With HSE06 + one-dimensional multiphonon theory, we obtain for a complex of H at an interstitial site and F replacing O in alpha-Al2O3 in R-3c (spin state with total moment 1 μB for defect charge +1 and 0 μB for defect charge 0) (remark: one charge is never the lowest (negative U); one vibration describes it poorly; other routes probably dominate; such values missed their lab check badly, and real capture can be far faster) an electron capture cross-section σn at 300 K via direct multiphonon emission, defect charge q = +1 before capture of 1.8e-17 cm², an electron capture cross-section σn at 150 K via direct multiphonon emission, defect charge q = +1 before capture of 1.7e-17 cm², an electron capture cross-section σn at 450 K via direct multiphonon emission, defect charge q = +1 before capture of 3.2e-17 cm², a nonradiative electron capture coefficient at 300 K, direct multiphonon emission, for a center initially in charge state +1 of 3.4e-10 cm³/s and an Ea of the electron capture cross section around 300 K, defect initially in charge state +1 of 0.02 eV. Calculations on Zn replacing Zr in monoclinic ZrO2 (spin state with total moment 2 μB for defect charge +2 and 1 μB for defect charge +1) with DD-r2SCAN + one-dimensional multiphonon theory with HSE06 coupling (remark: the same atoms are lower as another defect; one charge is never the lowest (negative U); the host also self-traps holes; from an extrapolated curve; such values missed their lab check badly, and real capture can be far faster) yield a hole capture cross-section σp at 300 K via direct multiphonon emission, defect charge q = +1 before capture of 1.2e-16 cm². Calculations on Ge on Si's site next to Sn on Si's site in alpha-quartz SiO2 in P3221 (net spin 1 μB at charge -1 and 0 μB at charge -2) with HISS + one-dimensional multiphonon theory with HSE06 coupling (remark: the same atoms are lower as another defect; the repulsion is overstated; such values missed their lab check badly, and real capture can be far faster) yield an electron capture cross-section σn at 300 K via direct multiphonon emission, defect charge q = -1 before capture of 4.1e-18 cm². Calculations on Al on Sn's site in rutile SnO2 in P42/mnm (net spin 1 μB at charge 0 and 0 μB at charge -1) with HSE06 + one-dimensional multiphonon theory (remark: the carrier changes its orbital on the way; other routes probably dominate; such values missed their lab check badly, and real capture can be far faster) yield an electron capture cross-section σn at 300 K via direct multiphonon emission, defect charge q = 0 before capture of 3.2e-21 cm², an electron capture cross-section σn at 150 K via direct multiphonon emission, defect charge q = 0 before capture of 1.3e-21 cm², an electron capture cross-section σn at 450 K via direct multiphonon emission, defect charge q = 0 before capture of 6.4e-21 cm², a nonradiative electron capture coefficient at 300 K, direct multiphonon emission, for a center initially in charge state 0 of 7.9e-14 cm³/s and an Ea of the electron capture cross section around 300 K, defect initially in charge state 0 of 0.04 eV. With r2SCAN + one-dimensional multiphonon theory with HSE06 coupling, we obtain for N replacing O in hafnium oxide HfO2 in Pca21 (3-fold Hf-coordinated O site, mean distance 2.10 Å, total magnetic moment 1 μB for q = +4 and 0 μB for q = +3) (remark: it has rearranged away from the named sites; one charge is never the lowest (negative U); the repulsion is overstated; such values missed their lab check badly, and real capture can be far faster) a hole capture cross-section σp at 300 K via direct multiphonon emission, defect charge q = +3 before capture of 2.3e-23 cm². With HISS + one-dimensional multiphonon theory with HSE06 coupling, we obtain for a complex of the Si self-interstitial and Sb at a substitutional site in c-Si (spin state with total moment 1 μB for defect charge +2 and 0 μB for defect charge +1) (remark: it has rearranged away from the named sites; the pair isn't bound at some charges; from an extrapolated curve; other routes probably dominate; such values missed their lab check badly, and real capture can be far faster) a hole capture cross-section σp at 300 K via direct multiphonon emission, defect charge q = +1 before capture of 2.8e-19 cm². With r2SCAN + one-dimensional multiphonon theory with HSE06 coupling, we obtain for S replacing O in ordered Hf0.5Zr0.5O2 in Pc (O position, neighbour shell 2 Hf + 1 Zr averaging 2.11 Å, spin moment 0 μB at q = +4, 1 μB at q = +3, metastable at q = +4) (remark: it has rearranged away from the named sites; one charge is never the lowest (negative U); other routes probably dominate; depends on where the coupling is taken; such values missed their lab check badly, and real capture can be far faster) an electron capture cross-section σn at 300 K via direct multiphonon emission, defect charge q = +4 before capture of 3.8e-23 cm². With r2SCAN + one-dimensional multiphonon theory with HSE06 coupling, we obtain for C replacing Si in β-Si3N4 (spin state with total moment 1 μB for defect charge -1 and 0 μB for defect charge -2) (remark: one charge is never the lowest (negative U); from an extrapolated curve; other routes probably dominate; such values missed their lab check badly, and real capture can be far faster) a hole capture cross-section σp at 300 K via direct multiphonon emission, defect charge q = -2 before capture of 3.2e-16 cm². With HISS + one-dimensional multiphonon theory with HSE06 coupling, we obtain for Ag replacing Al in wurtzite AlN (spin state with total moment 1 μB for defect charge -1 and 0 μB for defect charge -2) (remark: from an extrapolated curve; other routes probably dominate; such values missed their lab check badly, and real capture can be far faster) a hole capture cross-section σp at 300 K via direct multiphonon emission, defect charge q = -2 before capture of 2.7e-22 cm². Calculations on As on O's site in wurtzite ZnO in P63mc (net spin 2 μB at charge +1 and 1 μB at charge 0) with DD-r2SCAN + one-dimensional multiphonon theory with HSE06 coupling (remark: the carrier changes its orbital on the way; from an extrapolated curve; other routes probably dominate; such values missed their lab check badly, and real capture can be far faster) yield an electron capture cross-section σn at 300 K via direct multiphonon emission, defect charge q = +1 before capture of 1e-18 cm². Calculations on B on Ga's site next to a vacancy of N in wurtzite GaN in P63mc (net spin 1 μB at charge +2 and 0 μB at charge +1, in a metastable form at charge +1) with HISS + one-dimensional multiphonon theory with HSE06 coupling (remark: one charge is never the lowest (negative U); such values missed their lab check badly, and real capture can be far faster) yield a hole capture cross-section σp at 300 K via direct multiphonon emission, defect charge q = +1 before capture of 1.4e-17 cm². Calculations on a complex of a missing In atom and Sn replacing Ga in indium gallium zinc oxide InGaZnO4 in P2/m (cation-ordered structure, In site coordinated by 6 O, average distance 2.19 Å, total magnetic moment 1 μB for q = -1 and 0 μB for q = -2) with HSE06 + one-dimensional multiphonon theory (remark: the same atoms are lower as another defect; from an extrapolated curve; near or past the s-wave limit, so it only shows fast capture; such values missed their lab check badly, and real capture can be far faster) yield a hole capture cross-section σp at 300 K via direct multiphonon emission, defect charge q = -2 before capture of 1.8e-13 cm², a hole capture cross-section σp at 150 K via direct multiphonon emission, defect charge q = -2 before capture of 3.6e-13 cm², a hole capture cross-section σp at 450 K via direct multiphonon emission, defect charge q = -2 before capture of 1.2e-13 cm², a Cp (300 K, direct multiphonon capture, defect charge q = -2 before capture) of 1.5e-06 cm³/s and an apparent activation energy Eσ for hole capture at charge -2, from the cross-section near 300 K of -0.03 eV. Calculations on N replacing O in anatase TiO2 (overall spin moment 1 μB when the defect charge is +2, 0 μB when it is +1, metastable arrangement when it is +2) with r2SCAN + one-dimensional multiphonon theory with HSE06 coupling (remark: one charge is never the lowest (negative U); the host also self-traps holes; from an extrapolated curve; such values missed their lab check badly, and real capture can be far faster) yield a hole capture cross-section σp at 300 K via direct multiphonon emission, defect charge q = +1 before capture of 1.2e-16 cm². Calculations on a complex of vanadium replacing Si and Cl replacing C in 4H-SiC (on the quasi-cubic site of C and the quasi-cubic site of Si, net spin 2 μB at charge +2 and 3 μB at charge +1) with r2SCAN + one-dimensional multiphonon theory with HSE06 coupling (remark: the spin is unsure; from an extrapolated curve; other routes probably dominate; such values missed their lab check badly, and real capture can be far faster) yield a hole capture cross-section σp at 300 K via direct multiphonon emission, defect charge q = +1 before capture of 3.8e-23 cm². Calculations on a missing Al atom in rhombohedral LaAlO3 (spin state with total moment 1 μB for defect charge -2 and 0 μB for defect charge -3) with r2SCAN + one-dimensional multiphonon theory with HSE06 coupling (remark: one charge is never the lowest (negative U); from an extrapolated curve; near or past the s-wave limit, so it only shows fast capture; such values missed their lab check badly, and real capture can be far faster) yield a hole capture cross-section σp at 300 K via direct multiphonon emission, defect charge q = -3 before capture of 2.6e-14 cm².